Simulation summary

## MgLi2SiTe4 (space group I-42m)
PET-OMat-S (machine-learned potential) results
remark: without LO-TO splitting
maximum zone-center phonon frequency (no LO-TO splitting): 368 cm⁻¹

## TiSTe (space group P-6m2), at 4.5 GPa
rVV10 results
remark: without LO-TO splitting
maximum zone-center phonon frequency (no LO-TO splitting): 359 cm⁻¹

## Fr2CaTe2 (space group Ibam)
DFT (PBEsol) results
electron effective mass m*: 0.24 mₑ

## LaNiAl4Ge2 (space group R-3m), (0001)-plane biaxial strain: +1%
DFT (PBEsol) results
density of electronic states g(E) within roughly 0.2 eV on either side of the Fermi level: 0.241 states/eV per atom
E_strain: 2.212 meV per atom
mean in-plane stress σ∥ (positive = tensile): 1.812 GPa

## Zr2InC (space group R-3m)
r2SCAN meta-GGA results
volume per atom: 18.4 Å3/atom

## BaAu3B2 (space group P6/mmm)
r2SCAN meta-GGA results
volume per atom: 16.8 Å3/atom

## Cu3AuInSn (space group P3m1)
DFT (PBEsol) results
volume per atom: 15.8 Å3/atom

## Ti2Al3 (space group Fdd2)
DFT (PBEsol) results
formation enthalpy: -0.39 eV per atom

## L12 NbAl3
DFT (PBEsol) results
remark: without LO-TO splitting
maximum zone-center phonon frequency (no LO-TO splitting): 345 cm⁻¹

## YCu5As (space group P4/mmm)
DFT (PBEsol) results
lowest zone-center optical phonon frequency (negative if imaginary): -64.48 cm⁻¹

## Pd2PtAl (space group P4/mmm)
PET-OMat-S (machine-learned potential) results
volume per atom: 14.9 Å3/atom

## SrPdCu2 (space group R-3m)
MACE-MPA-0 (machine-learned potential) results
lowest zone-center optical phonon frequency (negative if imaginary): 54.43 cm⁻¹

## chalcopyrite ZnSnN2 (space group I-42d), at 7.5 GPa
SevenNet-l3i5+D3(BJ) (machine-learned potential) results
remark: without LO-TO splitting
maximum zone-center phonon frequency (no LO-TO splitting): 688 cm⁻¹

## CdZn2S2Te (space group P3m1)
DFT-LDA results
calculated E_gap: 0.16 eV

## SrLaRu2Ge2 (space group P4mm)
r2SCAN meta-GGA results
bulk resistivity at room temperature: 79.9 micro-ohm cm

## In5PBi2Sb2 (space group R3m)
r2SCAN meta-GGA results
volume per atom: 34.5 Å3/atom

## Hf2ZrTiSi2 (space group Fmm2)
r2SCAN meta-GGA results
electron-phonon coupling strength λ: 0.241
electron mean free path at 300 K: 9.143 nm

## Hf2Se3S (space group P-3m1)
rVV10 results
hole effective mass (harmonic mean over directions): 0.485 mₑ
shear modulus (VRH average): 23.53 GPa
isotropic Young's modulus in the Voigt–Reuss–Hill (VRH) scheme: 58.06 GPa
C11: 118.6 GPa
C12: 24.45 GPa
C13: 10.85 GPa

## Y2LaCu (space group P4mm)
r2SCAN meta-GGA results
mass per unit volume: 5.494 g/cm³
mean NN distance: 3.165 Å
a-axis length: 3.578 Å
lattice parameter c: 8.977 Å
first-shell ⟨d⟩ at the Y site: 3.540 Å

## Ba2CdB2O6 (space group C2/m), +3% [010] uniaxial strain, lateral dimensions fixed
N12 results
calculated E_gap: 3.39 eV

## PtAg3 (space group P4/mmm)
EAM (force field) results
volume per atom: 16.1 Å3/atom

## K2Na2OSe (space group P4mm), +0.8% biaxial strain in the (100) plane
vdW-DF-cx results
E_strain: 0.473 meV per atom
mean in-plane stress σ∥ (positive = tensile): 0.470 GPa

## PdAg2 (space group P-3m1)
r2SCAN meta-GGA results
density of electronic states g(E) within roughly 0.2 eV on either side of the Fermi level: 0.362 states/eV per atom

## HfZrO4 (space group P-4m2), at a pressure of 5 GPa
DFT (PBEsol) results
calculated E_gap: 4.19 eV

## MoTaC2 (space group P6_3/mmc)
r2SCAN meta-GGA results
formation enthalpy: -0.25 eV per atom

## Rb2AsCl5 (space group I4mm)
HISS results
calculated Eg^dir: 4.787 eV

## Bi2S2Te (space group C2/m), [100] axis strained uniaxially by -1.5%
rVV10 results
remark: doubtful: it relaxed to a cell whose proportions differ from the given one's by over 8%; without LO-TO splitting
maximum zone-center phonon frequency (no LO-TO splitting): 228 cm⁻¹

## Y3FeSb (space group Pm-3m)
PET-OMat-S (machine-learned potential) results
shear modulus (VRH average): 22.71 GPa
isotropic Young's modulus in the Voigt–Reuss–Hill (VRH) scheme: 59.48 GPa
Poisson's ratio (Hill): 0.309
polycrystalline P-wave velocity: 3.850 km s⁻¹
vt (polycrystal): 2.022 km s⁻¹
ΘD (elastic): 225.6 K

## Li3VSe2Te2 (space group Cmm2), on the lattice of Li3NbSe2Te2
r2SCAN meta-GGA results
remark: without LO-TO splitting
maximum zone-center phonon frequency (no LO-TO splitting): 412 cm⁻¹

## Sr3Ca3SnS8 (space group R-3m), +1.5% uniaxial strain along [11-20]
DFT (PBEsol) results
remark: doubtful
mean clamped-ion dielectric constant: 5.085
isotropically averaged refractive index n(λ → ∞): 2.255

## Sr2ScO4 (space group I4/mmm)
rMS-RPBEl results
remark: doubtful: the average over energy may be far from the value at the Fermi level itself, and can even change the other way
density of electronic states g(E) within roughly 0.2 eV on either side of the Fermi level: 1.235 states/eV per atom

## hexagonal BN, shear strain of +1.5% between the [1-100] and [0001] directions
DFT-LDA results
calculated E_gap: 4.00 eV
experiment: unstrained BN (hexagonal, P63/mmc): band gap = 6.4 eV (approximate)